First-principles data

According to GFN1-xTB (tight binding), Ge6SiC [P3m1] has a density of states within about 0.4 eV of the Fermi level of 0.146 states/eV per atom.